We ran CCSD(T)//ωB97X-D3(BJ) on the gas-phase dissociative electron attachment e⁻ + SbH2(NHMe) → SbH2 + NHMe⁻ (remark: not checked against measurements) and found that its thermochemical threshold at 0 K is 1.89 eV. When the reaction Hf(NEtMe)4 → Hf(NEtMe)3* + NEtMe* (Hf(NEtMe)4 = tetrakis(ethylmethylamido)hafnium) at a full inhibitor layer of (dimethylamino)trimethylsilane (bound by SiMe3(NMe2) → SiC5H14N* + ½ H2; 2.0 per nm²) on clean tungsten (110) surface (1.48 nm² surface unit cell) is calculated with rev-vdW-DF2//r2SCAN+rVV10 (remark: not checked against measurements; its electronic state is in doubt; the inhibitors move aside, over an unknown barrier), the activation barrier relative to the adsorbed state is 2.48 eV. When the gas-phase ion-pair formation e⁻ + Si2HCl5 → SiHCl2SiCl2⁺ + Cl⁻ + e⁻ (parent molecule: pentachlorodisilane) is calculated with r2SCAN-D4//ωB97X-D3(BJ) (remark: not checked against measurements), the thermochemical threshold at 0 K is 8.48 eV. When the reaction [Hf(OH)₂(H₂O)₆]²⁺ + NH₂OH ⇌ [Hf(NH₂O)(OH)(H₂O)₅]²⁺ + 2 H₂O in aqueous solution (ligand, in any protonation state: hydroxylamine) is calculated with ωB97M-V/SMD//B3LYP-D4 with 12 explicit outer waters plus a DLPNO-CCSD(T) correction found without them (remark: not checked against measurements, and ωB97M-V/SMD's mean absolute error on binding constants is 1.8 log units), the logarithm of the equilibrium constant (log_10 K) at 25 °C is 6.2. When tetrakis(tert-butoxo)hafnium adsorbed on a full inhibitor layer of acetic acid (bound by AcOH + NH2* → C2H3O2* + NH3; 4.3 per nm²) on amorphous Si3N4 with 4.3 NH2 and 4.3 NH per nm² (1.16 nm² cell) is calculated with r2SCAN+rVV10 (remark: crowded by its periodic images; one patch of a glass that a learned potential made; the slab has a lower form), the shortest distance from the molecule's Hf to an inhibitor's H is 3.04 Å, the z(Hf, precursor) − z(top heavy atom, undisturbed layer) is 2.3 Å and the net charge of the adsorbed molecule by Bader charge analysis is 0.02 e. When the gas-phase dissociation PHF → PF + H is calculated with ωB97M-V//ωB97X-D3(BJ) (remark: not checked against measurements), the BDE(0 K) is 3.11 eV. When the aqueous equilibrium [Co(H2O)6]²⁺ + P2O7⁴⁻ ⇌ [Co(P2O7)(H2O)4]²⁻ + 2 H2O (ligand, in any protonation state: pyrophosphate) is calculated with PBE0-D3(BJ)/SMD//B3LYP-D4 with no outer waters (remark: the same calculation in ωB97M-V/SMD missed its lab check; the method's mean absolute error on like measurements is 8.8 log units), the binding constant expressed as log10 K at 25 °C is 28.4. When the aqueous cleavage of the Si-C bond of Si(CH2SiH3)(OH)2-CH2SiH3 (a cluster model of SiC or SiCO) by water (3 further explicit waters, in pure water, direct path with no adduct) is calculated with LC-ωPBE-D3(BJ)/SMD//B3LYP-D4 (remark: this method missed its lab check; the change with temperature is unreliable), the log10 of the pseudo-first-order Eyring rate constant per bond in s⁻¹ at 80 °C in pure water is -18.2 and the log10 of the pseudo-first-order Eyring rate constant per bond in s⁻¹ at 160 °C in pure water is -14.2. When a single Ru adatom on clean InAs(110) is calculated with rev-vdW-DF2 (remark: the same calculation in r2SCAN+rVV10 missed its lab check on barriers; the adatom is metastable, as it's lower once it enters or rearranges the surface; it may sink or react before it hops; functionals disagree on its spin), the hopping barrier along the easiest diffusion direction is 0.982 eV. When a molybdenum-for-aluminum substitution in sapphire (Al₂O₃) is calculated with G0W0@r2SCAN + r2SCAN relaxation energies (remark: less sure for a partly filled d or f shell; an unsure finite-size correction; the host's gap may be too narrow; not converged with the cell's size; not checked against measurements), the (2+/3+) defect level above the top of the valence band is 2.15 eV. When the SiH₃SiH₂ adsorbate on a tetragonal MoSi₂(112) slab with Si termination and a pre-existing O adlayer of 7.3 atoms nm⁻² (1.24 nm² surface supercell) is calculated with r2SCAN+rVV10//rev-vdW-DF2 (remark: the same calculation in rev-vdW-DF2 missed its lab check on clean surfaces; the surface itself rearranges; the layer rearranges into a lower form than its reference; the layer has a lower arrangement that the search missed; may include a further rebuilding of the surface), the energy of formation from SiH₄(g) and H₂(g) is -0.71 eV and the change in E_ads with respect to the pristine surface (positive = less strongly bound) is 0.25 eV. When a silicon-for-fluorine substitution in α-AlF₃ (R3̄c) is calculated with HSE06 hybrid DFT (remark: the host's gap may be too narrow), the (0/+) defect level above the top of the valence band is 7.18 eV, the (0/+) defect level below the bottom of the conduction band is 3.36 eV, the (−/0) defect level above the top of the valence band is 8.33 eV, the (−/0) defect level below the bottom of the conduction band is 2.21 eV, the (2−/−) defect level above the top of the valence band is 9.52 eV and the (2−/−) defect level below the bottom of the conduction band is 1.02 eV.